Calculated properties

Be3Cd2Zn2Se7 (Cm, monoclinic) by r2SCAN → calculated maximum bandgap in the neighbourhood of the Fermi energy 1.726 eV, calculated energy separation between the highest filled and lowest empty states 1.726 eV
Ga2Al2NP3 (P1, triclinic) by HSE06 → calculated maximum bandgap in the neighbourhood of the Fermi energy 1.088 eV, calculated energy separation between the highest filled and lowest empty states 1.088 eV